Calculated properties

CsNaTe [P4/nmm], Fe on Na's site by r²SCAN+rVV10 with HSE06 band edges → (2+/1+) charge transition level above the VBM 0.41 eV, (2+/1+) charge transition level below the CBM 2.49 eV, (1+/0) charge transition level above the VBM 1.92 eV, (1+/0) charge transition level below the CBM 0.97 eV
monoclinic Zn4(P2S6)3 [C2/m, #12], v_S center, Wyckoff position 4i (0.4, 0, 0.12) by r²SCAN+rVV10 with HSE06 band edges (remark: further charges may be stable; From another starting structure this defect rearranged the whole cell, so a lower form exists, its energies are upper limits, and its levels may be wrong) → (0/1-) charge transition level above the VBM 2.19 eV, (0/1-) charge transition level below the CBM 0.58 eV, (1-/2-) charge transition level above the VBM 2.23 eV, (1-/2-) charge transition level below the CBM 0.54 eV
orthorhombic MgSnN2 [Pna21, #33], v_N center, Wyckoff position 4a (0.09, 0.13, 0.38) by HSE06 → (3+/2+) charge transition level above the VBM 0.04 eV, (3+/2+) charge transition level below the CBM 2.23 eV, (2+/1+) charge transition level above the VBM 0.12 eV, (2+/1+) charge transition level below the CBM 2.15 eV, (1+/0) charge transition level above the VBM 2.24 eV, (1+/0) charge transition level below the CBM 0.03 eV
tetragonal ordered Mg0.5Hg0.25Cd0.25S [I-42m, #121], Sm_Hg center by HSE06 (remark: 4f levels left out) → (1+/0) charge transition level above the VBM 2.55 eV, (1+/0) charge transition level below the CBM 0.04 eV
orthorhombic perovskite LaTmO3, Zr_Tm center by r²SCAN with HSE06 band edges (remark: 4f levels left out) → (2-/3-) charge transition level above the VBM 5.69 eV, (2-/3-) charge transition level below the CBM 0.76 eV
MgCdTe2 [I-42d], Li on Mg's site by DD-RSH-CAM (remark: further charges may be stable) → (1+/1-) charge transition level above the VBM 0.55 eV, (1+/1-) charge transition level below the CBM 2.43 eV
wurtzite AlN, Zr_Al-C_N pair by PBE0 (remark: C_N–Zr_Al(+4) may not be converged) → (4+/3+) charge transition level above the VBM 0.39 eV
Ca2SnO4 [Imma], N on O's site, site 8h at 0 0.04 0.25 by r²SCAN with HSE06 band edges → (0/1-) charge transition level above the VBM 2.31 eV, (0/1-) charge transition level below the CBM 1.43 eV
orthorhombic InAsSe3 [Cmc21, #36], Fe_As center by HSE06 → (0/1-) charge transition level above the VBM 0.17 eV, (0/1-) charge transition level below the CBM 1.05 eV
ScAlO3 perovskite [Pnma], Zr on Sc's site by r²SCAN with HSE06 band edges (remark: further charges may be stable) → (1+/0) charge transition level above the VBM 5.61 eV, (1+/0) charge transition level below the CBM 0.96 eV
cubic HfOS [P213, #198], Al_Hf center by HSE06 (remark: further charges may be stable) → (0/1-) charge transition level above the VBM 0.59 eV, (0/1-) charge transition level below the CBM 3.42 eV
orthorhombic (H3O)LiSO4 [Pna21, #33], Eu_Li center by HSE06 (remark: further charges may be stable) → (2+/1+) charge transition level above the VBM 2.38 eV, (2+/1+) charge transition level below the CBM 5.32 eV, (1+/0) charge transition level above the VBM 7.19 eV, (1+/0) charge transition level below the CBM 0.50 eV
rock salt MgO, Mn_Mg center by HSE06 → (2+/1+) charge transition level above the VBM 1.56 eV, (2+/1+) charge transition level below the CBM 4.98 eV, (1+/0) charge transition level above the VBM 2.57 eV, (1+/0) charge transition level below the CBM 3.97 eV
zinc blende Si0.5Ge0.5, F_i-v_Ge pair, ordered mixed crystal by HSE06 (remark: v_Ge–F_i can rearrange into a lower defect) → (1-/2-) charge transition level above the VBM 1.03 eV, (1-/2-) charge transition level below the CBM 0.07 eV
monoclinic ZrO2 [P21/c], Ca on Zr's site next to Cl on O's site by HSE06 (remark: the host may rearrange around Ca_Zr–Cl_O(+2); a lower state of Ca_Zr–Cl_O(+2) may be missing; the host may rearrange around Ca_Zr–Cl_O(+1)) → (2+/1+) charge transition level above the VBM 0.59 eV, (2+/1+) charge transition level below the CBM 4.62 eV
BaZnSnS4 [Fdd2], Zn vacancy, site 16b at 0.07 0.13 0.21 by HSE06 → (0/2-) charge transition level above the VBM 1.54 eV, (0/2-) charge transition level below the CBM 1.88 eV
monoclinic ordered CuAlSe1.5S0.5 [C2, #5], F_S center by HSE06 → (1+/1-) charge transition level above the VBM 1.90 eV, (1+/1-) charge transition level below the CBM 0.56 eV
orthorhombic Ga5As3S3 [Pmm2, #25], C_As center, Wyckoff 1c, x = 0.5, y = 0, z = 0.26 by r²SCAN with HSE06 band edges → (0/1-) charge transition level above the VBM 0.03 eV, (0/1-) charge transition level below the CBM 1.68 eV
tetragonal MgZrN2 [I41/amd, #141], Al_Mg center by r²SCAN with HSE06 band edges → (1+/0) charge transition level above the VBM 1.59 eV, (1+/0) charge transition level below the CBM 0.00 eV
chalcostibite CuSbS2 [Pnma], interstitial Cu by r²SCAN+rVV10 with HSE06 band edges → (1+/1-) charge transition level above the VBM 1.22 eV, (1+/1-) charge transition level below the CBM 0.40 eV
monoclinic HfO2 [P21/c, #14], N_i-S_O pair by PBE0 (remark: S_O–N_i(+3) can rearrange into a lower defect; S_O–N_i(+1) can rearrange into a lower defect; S_O–N_i can rearrange into a lower defect; a level of S_O–N_i may be missing) → (3+/1+) charge transition level above the VBM 2.28 eV
MgZn4S5 [P3m1], S vacancy, site 1a at 0 0 0.13 by r²SCAN with HSE06 band edges → (2+/0) charge transition level above the VBM 1.79 eV, (2+/0) charge transition level below the CBM 1.66 eV, (0/1-) charge transition level above the VBM 3.12 eV, (0/1-) charge transition level below the CBM 0.33 eV, (1-/2-) charge transition level above the VBM 3.34 eV, (1-/2-) charge transition level below the CBM 0.11 eV
tetragonal BaMgBiF [P4/nmm, #129], v_Mg center by HSE06 (remark: further charges may be stable) → (2+/0) charge transition level above the VBM 0.15 eV, (2+/0) charge transition level below the CBM 1.35 eV, (0/2-) charge transition level above the VBM 0.37 eV, (0/2-) charge transition level below the CBM 1.13 eV
trigonal ordered Cd0.2Zn0.8S [P3m1, #156], v_Zn center, 1b site (1/3, 2/3, 0.1) by r²SCAN with HSE06 band edges (remark: further charges may be stable) → (1-/2-) charge transition level above the VBM 0.97 eV, (1-/2-) charge transition level below the CBM 1.59 eV